Q: What does r2SCAN give for ZrAsP [P4/nmm, tetragonal]?
A: The computed E_g is 0.00 eV.

Q: What does r2SCAN give for a (112)-oriented Mn2FePt5 surface [P4/mmm, tetragonal]?
A: The surface energy γ is 1.80 J/m^2.

Q: What does r2SCAN+U give for CoTi3TaO10 [P-1, triclinic]?
A: The magnetization M is 0.00 μB/atom.

Q: What does r2SCAN give for a (021)-oriented MgCuGa2 surface [Cmcm, orthorhombic]?
A: The surface energy γ is 0.97 J/m^2.

Q: What does r2SCAN give for LiAgZn4Al2O8 [P21/c, monoclinic]?
A: The theoretical density is 4.94 g/cm^3, the decomposition energy (negative if stable) is 50 meV atom⁻¹ and the cohesive energy E_c is 4.57 eV per atom.

Task: estimate the r2SCAN result for Ag23Au(BO4)(AsO4)7 [P1, triclinic].
Answer: volume 14.1 Å³ per atom

Task: estimate the r2SCAN+U result for Ba4Mn4SiO3(PO4)(P2O7)3 [P1, triclinic] (remark: the magnetic order is undecided).
Answer: highest magnetic moment on any atom 4.18 Bohr magnetons, magnetization 0.18 T and energy gain of the FM state over the most stable alternative spin configuration -2 meV per magnetic atom

Q: What does r2SCAN give for AuHf18Sn5O48 [P2, monoclinic]?
A: The formation enthalpy is -3.19 eV per atom.

Task: estimate the r2SCAN result for Sc2Ti3Ge3 [P63/mcm].
Answer: shear elastic modulus 77 GPa and tensile modulus 189 GPa

Q: What does r2SCAN+rVV10 give for NaInTe2 [R-3m]?
A: The magnetization M is 0.00 μB/atom.

Q: What does r2SCAN give for Zr7C6 [R-3m]?
A: The volume is 14.1 Å³ per atom.

Q: What does r2SCAN give for V2GeAs [P21/m, monoclinic]?
A: The theoretical density is 6.49 g/cm^3, the decomposition energy (negative if stable) is 103 meV atom⁻¹, the cohesive energy E_c is 4.42 eV per atom and the DOS at E_F is 0.32 per eV per atom.

Q: What does r2SCAN+rVV10 give for CaMgMo6S8 [P-1, triclinic]?
A: The magnetization M is 0.00 μB/atom.

Experimentally, FeCo (Pm-3m) has a density of 8.23 g/cm³ (wairauite, calculated from X-ray cell).
Q: What does r2SCAN give for α′-FeCo?
A: The theoretical density is 8.34 g/cm^3, the decomposition energy (negative if stable) is -21 meV atom⁻¹, the cohesive energy E_c is 4.91 eV per atom and the DOS at E_F is 0.32 per eV per atom.

Q: What does HSE06 give for GaCr2RhO6 [C2/c, monoclinic]?
A: The computed E_g (direct) is 3.31 eV and the decomposition energy (negative if stable) is 33 meV atom⁻¹.

Task: estimate the r2SCAN+rVV10 result for CrSe2 [P-3m1].
Answer: highest magnetic moment on any atom 2.65 Bohr magnetons, magnetization 0.44 T, magnitude of the spin polarisation P at the Fermi energy 53 % and energy gain of the FM state over the most stable alternative spin configuration 10 meV per magnetic atom

Task: estimate the r2SCAN result for a neutral thallium-site vacancy (VTl) in TlAgCd2Se4 [I-42m, tetragonal].
Answer: ΔM_tot per vacancy 0.00 Bohr magnetons

Task: estimate the r2SCAN result for Cs2MgAuAs [P4/nmm, tetragonal].
Answer: theoretical density 5.14 g/cm^3, decomposition energy (negative if stable) 57 meV atom⁻¹ and cohesive energy E_c 2.46 eV per atom

Task: estimate the HSE06 (on a learned potential's structures, which DFT didn't relax again where its forces were small, with any size correction from that potential's own relaxations, and in HSE06's lattice) result for NaBaSnTaO6 [F-43m, cubic] (ion: Cu, by: interstitial, directions: 1) (remark: here with no correction for the supercell's size).
Answer: HSE06-calculated migration energy E_m of Cu_i along the easiest route 2.86 eV

Q: What does r2SCAN give for a (010)-oriented Li3Ti3V5Co8Si8 surface [Pmm2, orthorhombic] (non-spin-polarized)?
A: The surface energy γ is 2.43 J/m^2.

Q: What does r2SCAN+U give for CoTi2O2(PO4)2 [P21/c] (remark: the magnetic order is undecided)?
A: The highest magnetic moment on any atom is 2.62 Bohr magnetons, the magnetization is 0.20 T and the energy gain of the FM state over the most stable alternative spin configuration is 0.0 meV per magnetic atom.

Q: What does r2SCAN give for FeCo3Pt2 [P2/c, monoclinic]?
A: The computed E_g is 0.00 eV.

Task: estimate the rev-vdW-DF2 result for Ta6RhS2 [I4/mmm, tetragonal].
Answer: theoretical density 13.66 g/cm^3, decomposition energy (negative if stable) 93 meV atom⁻¹ and DOS at E_F 0.74 per eV per atom

Q: What does LDA give for CoPdSn2Te2 [P21/c, monoclinic]?
A: The computed E_g is 0.00 eV.

Q: What does HSE06 give for HfGe2MoTe3O2F16 [P1, triclinic]?
A: The computed E_g (direct) is 2.85 eV.

Task: estimate the r2SCAN result for the (11-29) surface of Mg2Ni3Pt [R-3m].
Answer: surface energy γ 1.77 J/m^2

Task: estimate the r2SCAN result for Y4Ir5 [P63/mmc].
Answer: K_0 129 GPa

Q: What does r2SCAN give for V3WRe4OsAl [I4/mmm]?
A: The volume is 14.1 Å³ per atom.

In experiments on SrO2 (I4/mmm), the density is 4.7 g/cm³ (tetragonal).
Q: What does r2SCAN give for SrO2 [I4/mmm, tetragonal]?
A: The theoretical density is 4.76 g/cm^3 and the cohesive energy E_c is 4.58 eV per atom.

Q: What does r2SCAN give for NaZrPd6 [I4/mmm]?
A: The formation enthalpy is -0.45 eV per atom.

Task: estimate the r2SCAN result for Tb2MgNi9Zn3B3 [R-3m, rhombohedral].
Answer: volume 12.4 Å³ per atom

Task: estimate the HSE06 result for NaNbN2 [R3, rhombohedral].
Answer: computed E_g 3.29 eV